First-principles data

* In adatom on Cu(111): transition-state theory on r2SCAN+rVV10 (remark: this method missed its lab check on barriers; only a scale, as the barrier is under 3 kT) hopping rate per path in the easiest direction at 25 °C 2.4e+11 s⁻¹, hopping rate per path in the easiest direction at 100 °C 3.1e+11 s⁻¹, hopping rate per path in the easiest direction at 250 °C 4.1e+11 s⁻¹, hopping rate per path in the easiest direction at 400 °C 4.8e+11 s⁻¹